crystal, system, theory, remark, result
Al at the Σ3 (111)[1-10] symmetric tilt grain boundary (coherent twin) in fcc Rh, "substituting for Rh, 5.33 solute atoms per nm²", PBEsol + Landauer transport, the same calculation in r2SCAN missed its lab check on pure metals' clean boundaries; may not be converged, "change in specific resistance relative to the clean grain boundary 0.33 fΩ m²; AR 0.408 fΩ m²; 1 − T̄ (T̄ = mean electron transmission probability) 47.3 %; area-normalised Landauer conductance, G/A 1.161 ×10¹⁵ S/m²"
bare W(110) surface, "N atom (in C6H6N; bonded to H and C, and to 2 W of the surface) of the adsorbed product of the step aniline → NHPh* + H* (aniline dissociates at a bond to H), adsorbate coverage of 0.88 per nm²", r²SCAN ΔSCF on r²SCAN+rVV10 geometries, not checked against measurements; the product may have lower forms, "core-level N 1s binding-energy shift (relative to N bonded to 2 H and C in gaseous aniline, after adding the adsorbate-free surface's work function) -1.86 eV; initial-state part of the N 1s shift (relative to N bonded to 2 H and C in gaseous aniline, after adding the adsorbate-free surface's work function) 1.56 eV; final-state (screening) part of the N 1s shift (relative to N bonded to 2 H and C in gaseous aniline, after adding the adsorbate-free surface's work function) -3.42 eV"
wurtzite GaN with Er on 16.7% of the cation sites, "stress-free, one quasi-random Ga40Er8N48 cell, lowest unconstrained path found for polarization reversal in 48 formula units", HSE06 on r²SCAN+rVV10 geometries, 4f levels left out, theoretical VBM–CBM gap (at the transition state) 2.9 eV
the gas-phase reaction Be(NEtMe)2 → BeH(NEtMe) + MeN=CHMe, -, CCSD(T)//PBE0-D3(BJ), not checked against measurements, "reaction enthalpy change, ΔH_rxn (298 K) 171.1 kJ mol⁻¹"
amorphous InGaZnO4 of low density (5.24 g/cm³), "In atom (with a share of the trapped electrons; neighbours O at 2.12, 2.15 and 2.23 Å; nearest metal Ga at 2.72 Å; 3.9 Å from the defect) at an O vacancy holding one H (charge -1; as H on metal; the missing O was bonded to 2 In and 1 Ga; nearest metals Ga at 1.8 Å, In at 2.2 Å, In at 2.5 Å, Ga at 3.2 Å and In at 3.5 Å)", HSE06 ΔSCF on r²SCAN geometries, "not checked against measurements; a learned potential made the glass; metals trap two of the electrons, and in HSE06 such forms are almost never as stable as charge +1; includes a lasting rearrangement of the glass; without the cell's charged background, about 0.2 eV higher per unit of positive charge", In 3d binding energy relative to the average for indium in the defect-free film -0.38 eV
isolated slab with 5 metal-atom layers built from bulk antipolar Pbca ZrO₂ in the (210) orientation, "pristine surface, indexed using lattice parameters 10.1, 5.3 and 5.1 Å", r²SCAN+rVV10, not checked against measurements, mean M–(μ_2-O) bond distance on the face with the higher vacuum energy level 2.01 angstrom; average partial charge (Bader) of O with cation coordination number 2 at the higher-vacuum-level termination -1.27 e; mean M–(μ_3-O) bond distance on the face with the higher vacuum energy level 2.17 angstrom; average partial charge (Bader) of O with cation coordination number 3 at the higher-vacuum-level termination -1.32 e
fragmentation of adsorbed Ti(CH₃)₂Cl₂ into Ti(CH₃)Cl₂ and CH₃ adspecies on Al-terminated Al₃Ti(110), -, harmonic transition-state theory on optB88-vdW//rev-vdW-DF2, the same calculation in rev-vdW-DF2 missed its lab check on barriers; the saddle has no imaginary mode on a rigid slab, "log10 k_fwd (s⁻¹) at 200 °C 8.0; log10 k_fwd (s⁻¹) at 300 °C 9.1; log10 k_fwd (s⁻¹) at 400 °C 9.8; log10 of the site-normalized backward rate constant in s⁻¹ at unit coverages, 300 °C 9.8"
an isolated pair of neutral Ge and Os atoms, "lowest electronic state found, relative to the separate atoms", scalar-relativistic ωB97M-V, "not checked against measurements; lacks spin-orbit coupling, which matters here", interaction energy at a separation of 1 Å 181.9 eV; interaction energy at a separation of 1.1 Å 114.0 eV; interaction energy at a separation of 1.2 Å 71.95 eV; interaction energy at a separation of 1.3 Å 45.24 eV; interaction energy at a separation of 1.4 Å 27.67 eV; interaction energy at a separation of 1.5 Å 15.97 eV
gas-phase dissociation LaCl2(NMe2)⁺ → LaCl2⁺ + NMe2, -, ωB97M-V//ωB97X-D3(BJ), not checked against measurements, fragmentation energy at 0 K 2.04 eV
isolated neutral Sc–Xe diatomic system, "lowest electronic state found, head-on collision, vs. center-of-mass energy", scalar-relativistic MP2, not checked against measurements, closest-approach distance at 1 eV 2.587 angstrom; closest-approach distance at 3 eV 2.231 angstrom; closest-approach distance at 10 eV 1.862 angstrom; closest-approach distance at 30 eV 1.531 angstrom; closest-approach distance at 100 eV 1.176 angstrom; closest-approach distance at 300 eV 0.882 angstrom
gaseous MoBr2(CO)2, name: dibromodicarbonylmolybdenum, ωB97M-V//ωB97X-D3(BJ), not checked against measurements, vertical IP 8.59 eV; adiabatic ionization energy 8.25 eV; vertical first electron affinity 2.47 eV; adiabatic EA 2.86 eV; vertical detachment energy of the anion 3.26 eV
gaseous InEt(hmds), name: (bis(trimethylsilyl)amido)(ethyl)indium, ωB97X-D3(BJ), -, vibrational zero-point energy 7.998 eV
low quartz (silica), "complex formed by an As dopant on a Si site and a F dopant on an O site, minimum-energy configuration at every charge state", r²SCAN, not checked against measurements, "lowest eigenvalue of the elastic dipole tensor in charge state 0 (positive for lattice expansion) 2.7 eV; intermediate principal elastic dipole component, charge 0 (sign convention: positive = expansive) 6.7 eV; largest eigenvalue of the defect force-dipole tensor at charge 0 (positive when the defect expands the lattice) 9.1 eV"
isolated neutral Cl–Tc diatomic system, "ΔE = E_pair − ΣE_atom, lowest electronic state identified", scalar-relativistic MP2, not checked against measurements, interaction energy at a separation of 0.7 Å 469.6 eV; interaction energy at a separation of 0.8 Å 292.4 eV; interaction energy at a separation of 0.9 Å 178.1 eV; interaction energy at a separation of 1 Å 109.1 eV; interaction energy at a separation of 1.1 Å 68.62 eV; interaction energy at a separation of 1.2 Å 42.63 eV
the gas-phase dissociative electron attachment e⁻ + SnMe3(NSi2H6) → SnMe3 + NSi2H6⁻, -, ωB97M-V//ωB97X-D3(BJ), not checked against measurements, thermodynamic threshold energy at 0 K 0.80 eV
the Si adatom on Pd/Si-terminated Fe2P-type Pd2Si(11-21), top atoms shifted to the lowest form found in the cut's own cell, PBEsol + transition-state theory with r²SCAN vibrations, "the same calculation in r2SCAN missed its lab check on pure metals' adatoms; the vibrations may not be converged with the k-points; the crystal distorts easily, so it may depend on the cell; may be far off, as the crystal is nearly unstable; the path runs obliquely to this direction", "log10 of the single-defect diffusivity in the [112̄] direction in cm² s⁻¹ at 300 °C -7.8; log10 of the mass-transfer surface diffusivity δ_s·D_s in cm^3/s along [112̄] at 100 °C, stoichiometric composition -31.2; log10 of the mass-transfer surface diffusivity δ_s·D_s in cm^3/s along [112̄] at 300 °C, stoichiometric composition -23.8; log10 of the mass-transfer surface diffusivity δ_s·D_s in cm^3/s along [112̄] at 400 °C, stoichiometric composition -21.8"
polar o-phase (Pca21) HfO₂ (111) film with 5 layers of metal ions and vacuum on both sides, "polar axis ∥ c, double-sided HCl adsorption at 3 per 45 Å² per face", r²SCAN+rVV10, not checked against measurements; includes the effect of the field from its faces' net charge, "slab energy in excess of the bulk crystal and free HCl at 0 K, divided by the total area of both surfaces 0.136 J/m^2; E_rel w.r.t. monoclinic P21/c bulk and HCl(g) at 0 K 82.8 meV per cation; adsorption energy per HCl relative to the bare film (negative if favorable) -1.521 eV"
one Ru atom on a free-standing pristine WSe₂ monolayer with the trigonal prismatic 1H structure, -, RPBE on r²SCAN+rVV10 geometries, not checked against measurements; assumes that the spin changes freely, penetration barrier through the sheet from the landing site 1.63 eV
otherwise H-passivated Si(001)-2×1 surface, "reaction H2S(g) → SH* + H* (dissociative adsorption) at the two atoms of one dimer (bare Si and bare Si), 2.36 nm² surface cell", transition-state theory on HSE06-D3(BJ)//r²SCAN+rVV10 with a CCSD(T) cluster correction, r2SCAN+rVV10 missed its lab check on barriers, "common logarithm of the barrier-crossing frequency per free site, in s⁻¹, from the gas at 1 Torr and 600 °C 4.6; common logarithm of the barrier-crossing frequency per free site, in s⁻¹, from the gas at 1 Torr and 800 °C 4.2; common logarithm of the barrier-crossing frequency per free site, in s⁻¹, from the gas at 1 Torr and 1000 °C 4.0; base-10 logarithm of the rate constant (s⁻¹) at 400 °C, with the adsorbed state as the initial state 11.0; base-10 logarithm of the rate constant (s⁻¹) at 600 °C, with the adsorbed state as the initial state 11.2; base-10 logarithm of the rate constant (s⁻¹) at 800 °C, with the adsorbed state as the initial state 11.3"
reaction Ru(acac)3(g) + 9/2 N2H4(g) → Ru(s) + 9 HCN(g) + 6 CO(g) + 15 H2(g), acac: acetylacetonate, rev-vdW-DF2, "this method missed its lab check, putting depositions too far uphill", "ΔE_rxn (electronic) 19.81 eV; Gibbs reaction energy at 200 °C, all gases at 1 bar each -1.02 eV; Gibbs reaction energy at 300 °C, all gases at 1 bar each -4.47 eV; Gibbs reaction energy at 400 °C, all gases at 1 bar each -7.95 eV"
H interstitial in amorphous Ga-Zn-O (Ga:Zn = 1:5), "mean over samples, E_F = E_c, versus ½H₂", DD-PBE0, "a learned potential made the glass; the activation energy is too high, to judge by measurements", "formation energy of the most stable site plus percolation barrier for migration, charge +1 0.90 eV"
1:1 reaction of aqueous [WO₄]²⁻ with dissolved C₃H₄O₄ yielding [WO₂(C₃H₂O₄)(OH)₂]²⁻, "ligand, in any protonation state: malonate", LC-ωPBE-D3(BJ)/SMD//B3LYP-D4 with no outer waters, "not checked against measurements, and ωB97M-V/SMD's mean absolute error on binding constants is 8.1 log units", log10(K_eq) at T = 25 °C 9.0
one Mo atom adsorbed on 4% biaxially tensile-strained free-standing pristine monolayer 1H-MoS₂, -, RPBE on r²SCAN+rVV10 geometries, the same calculation in r2SCAN+rVV10 missed its lab check; may not be converged, saddle-point energy for permeation relative to the free atom -0.98 eV
the gas-phase dissociation i-C3F7 → CF3CF + CF3, parent molecule: heptafluoroisopropyl radical, PBE0-D3(BJ)//ωB97X-D3(BJ), not checked against measurements, bond dissociation energy D_0 3.90 eV